Computed values

Within r²SCAN, Eu(SO₄)(OH) (space group P2₁/c, no. 14) is found to have an effective density of states in the valence band at 300 K of 9e+20 cm^-3, an energy separation to the next valence band of the same spin of 0.00 eV and an absolute VBM↑–VBM↓ separation of 0.14 eV.
Within HSE, LaAgSbH (space group P4/nmm, no. 129) is found to have a calculated bandgap of 0.00 eV.
Zr₃Pd₁₂Al (space group P4/mmm, no. 123) was studied in r²SCAN, where its imaginary part of the dielectric constant due to interband transitions at 3 eV equals 17 and its imaginary part of the dielectric constant due to interband transitions at 5 eV equals 8.2.
C₁₄H₁₁NO₂ (space group P-1, no. 2) was studied in r2SCAN+rVV10, where its density-of-states mass of conduction electrons equals 1.6 m0, its effective density of states in the conduction band at 300 K equals 5e+19 cm^-3, its energy offset of the second conduction band from the first equals 0.15 eV, its hole effective mass equals 9.6 m0, its hole DOS effective mass equals 11 m0 and its effective density of states in the valence band at 300 K equals 9.3e+20 cm^-3.
ZnCrSnSe4 (space group Imma) was studied in r²SCAN, where its d ln μ/d ln V of the magnetic moment μ equals 0.55 and its bulk modulus B equals 64.0 GPa.
Within r2SCAN+rVV10, α-Hf(HPO₄)₂·H₂O is found to have an effective mass of electrons of 8.90 m0.
Within HSE, Cs2K2HgSb2 (space group R-3m) is found to have a calculated bandgap of 1.38 eV.
K2NiF4-type Rb₂MgF₄ (space group I4/mmm, no. 139) was studied in r²SCAN, where its Rb 4p orbital occupancy per atom equals 6.0, its VBM-referenced center of mass of the occupied Rb 4p partial DOS equals -6.91 eV, its F 2p orbital occupancy per atom equals 5.8 and its VBM-referenced center of mass of the occupied F 2p partial DOS equals -0.87 eV.
Within r²SCAN, Sc6MgFe2 (space group Immm) is found to have a worst-axis resistivity scaling figure of merit ρ0 × λ of 38.1 ×10⁻¹⁶ Ω m² and a current spin polarisation P of 31 %.
Within r2SCAN+rVV10, Y₃Ag₃SnSe₈ (space group R-3m, no. 166) is found to have a plasma frequency ωp of 0.45 eV, a r.m.s. Fermi speed of 2.15 ×10⁵ m/s, a ρλ of 603 ×10⁻¹⁶ Ω m², a minimum plasma energy ħω_p of 0.36 eV, a Drude plasma energy (maximum over directions) of 0.48 eV and an electrical resistivity times electron mean free path (ρ·λ) for transport along the best axis of 552 ×10⁻¹⁶ Ω m².
FeTi4(PO4)6 (space group P-1) was studied in r2SCAN+U, where its modulus of rigidity (G) equals 53.8 GPa, its E-modulus equals 140 GPa, its Poisson ratio (ν) equals 0.30, its density equals 3.08 g/cm^3, its bulk modulus B equals 110 GPa and its universal anisotropic index equals 0.61.
Within r²SCAN, NH4ZrF5·H2O (space group P21/c) is found to have a r2SCAN Eg w/o SOC of 6.60 eV.
Within r2SCAN shifted to the HSE06 gap, sodium octafluoroprotactinate(V) (space group Pm-3m, no. 221) is found to have a direct absorption edge (α = 10 μm⁻¹) of 6.88 eV, a linear absorption coefficient (direct transitions, 589 nm) of 0.00 per μm and an ideal solar cell efficiency η (thickness L = 0.5 μm, direct absorption) of 0.0 %.
La2Pd4Ge3Bi (space group P-4m2) was studied in r²SCAN, where its bare conduction-electron plasma energy Ep equals 4.43 eV, its unscreened plasma energy (minimum over polarisation directions) equals 3.07 eV, its lowest-energy plasmon equals 12.46 eV, its quasi-static Q_LSPR (−ε1/ε2) at 633 nm equals 0.13, its solar energy absorption of an opaque layer equals 41 % and its luminous transmittance T_lum for a 10 nm thin film equals 36 %.
Within r²SCAN, LaAu₉Zn₃ (space group C2/m, no. 12) is found to have a N(EF) with SOC of 0.34 per eV per atom.
Within r²SCAN, ZrNiRuIn (space group F-43m) is found to have a plasma frequency ωp of 3.66 eV, a r.m.s. Fermi speed of 3.67 ×10⁵ m/s, a ρλ of 15.0 ×10⁻¹⁶ Ω m² and a current spin polarisation P of 52 %.
Th(SeO₃)(SeO₄) (space group P2₁/c, no. 14) was studied in r²SCAN, where its energy above the convex hull equals 0.0 meV/atom, its cohesive energy Ec equals 4.90 eV per atom, its density equals 5.57 g/cm^3 and its formation energy with SOC equals -1.811 eV per atom.
cesium sodium hexacyanoferrate(III) (space group P2₁/c, no. 14) was studied in r²SCAN, where its effective mass of electrons equals 29.00 m0.
BaBSe₃ (space group C2/m, no. 12) was studied in r2SCAN+rVV10, where its abs(CQ) for B equals 2.07 MHz and its frequency of the uppermost B NQR line equals 1.08 MHz.
Within r²SCAN, Ti5CrMn4 (space group P4/mmm) is found to have a cohesive energy Ec of 4.06 eV per atom and a density of 6.07 g/cm^3.
Li₂RuF₆ (space group P4₂/mnm, no. 136) was studied in HSE, where its calculated minimum vertical gap between the valence and conduction bands equals 2.69 eV.
Within r2SCAN+rVV10, MgSn₃Te₄ (space group P4/mmm, no. 123) is found to have a reflectivity for light of wavelength 450 nm of 62 %, a reflectivity for light of wavelength 550 nm of 58 %, a reflectivity for light of wavelength 633 nm of 71 % and a reflectivity for light of wavelength 650 nm of 71 %.
Within r²SCAN, LaOsGe₃ (space group I4mm, no. 107) is found to have a Bader partial charge averaged over La sites of 1.59 e, a Bader partial charge averaged over Os sites of -1.03 e and a Bader partial charge averaged over Ge sites of -0.19 e.
Ti₄VS₈ (space group R-3m, no. 166) was studied in r²SCAN, where its elastic stiffness C11 equals 159 GPa, its elastic stiffness C12 equals 33.3 GPa, its elastic stiffness C13 equals 28.1 GPa, its elastic stiffness C33 equals 86.9 GPa, its elastic stiffness C44 equals 38.9 GPa and its elastic stiffness C14 equals -7.5 GPa.
Mg₂Ta₂FeCoIr₂ (space group P-4m2, no. 115) was studied in r²SCAN, where its wavelength of the dip in reflectivity equals 700 nm and its dip reflectance equals 46 %.
Within r2SCAN with spin–orbit coupling, CsLiZrSe₃ (space group P2₁/m, no. 11) is found to have a spin-orbit-induced spin splitting in the valence band of 0.00 meV, a coefficient α of the SOC-induced valence-band spin splitting of 0.00 eV Å, a magnitude of the conduction-band spin splitting of 0.00 meV and a conduction band spin splitting parameter αc of 0.00 eV Å.
Ba₂SnSbP (space group P2₁/m, no. 11) was studied in HSE, where its calculated minimum vertical gap between the valence and conduction bands equals 0.78 eV, its bandgap calculated with spin–orbit coupling (SOC) equals 0.22 eV and its calculated smallest direct gap including spin–orbit coupling (SOC) equals 0.75 eV.
Na₃SF (space group Pnma, no. 62) was studied in r²SCAN, where its energy above the convex hull equals 38 meV/atom, its cohesive energy Ec equals 3.32 eV per atom and its density equals 2.30 g/cm^3.
LuBiCd₂O₆ (space group R-3, no. 148) was studied in r²SCAN, where its first-neighbor distance r(Bi–O) equals 2.10 Å, its first-neighbor distance r(Cd–O) equals 2.19 Å and its first-neighbor distance r(Lu–O) equals 2.21 Å.
Within r²SCAN, Ru2MnGe (space group P4/mmm) is found to have a magnetic moment per atom of 0.78 μ_B/atom.
Within r²SCAN, Nb₄Ga₂CN (space group P-3m1, no. 164) (remark: metallic, and in good metals electrons carry most of the heat) is found to have a bulk modulus divided by modulus of rigidity of 2.06, a compressional wave velocity of 6.43 km s⁻¹, a shear-wave speed cs of 3.49 km s⁻¹, an average sound speed v_avg of 3.89 km s⁻¹, a Debye temperature of 479 K and a minimum lattice thermal conductivity κ_min of 1.3 W m⁻¹ K⁻¹.
CoPt₈Cu₂ (space group C2/m, no. 12) was studied in r²SCAN, where its size of the spin moment per cobalt atom with spin-orbit interaction included equals 2.28 μ_B, its size of the spin moment per platinum atom with spin-orbit interaction included equals 0.13 μ_B and its net spin moment with SOC equals 3.20 μB per formula unit.